DFT results

[r²SCAN0] tetragonal Ba₂₃Sr₈LaO₃₂ (P4/mmm, tetragonal): volumetric mass density = 5.87 g cm⁻³, energy above the lowest-energy combination of other phases = 43 meV atom⁻¹
[r2SCAN] hexagonal Ta₇Ru₆B₈ (P6/m, hexagonal): volumetric mass density = 13.34 g cm⁻³, energy above the lowest-energy combination of other phases = -14 meV atom⁻¹, cohesive energy of the solid = 7.52 eV per atom, N(EF) = 0.43 per eV per atom